{"formula": "rutile (O2Ti)", "case": "Ru substituting for Ti, charge 0, spin 1, about D2h symmetry, nucleus: Ru with 6 O at 1.94 to 2.00 Å, part of the defect and with the most spin", "xc": "r²SCAN on HSE06 geometries", "remark": "transition-metal guests' couplings missed their lab check; the orbital term is left out, and may be large", "isotropic HFCC of ¹⁰¹Ru [MHz]": 76.6, "b(¹⁰¹Ru) [A∥ = a + 2b] [MHz]": -15.8}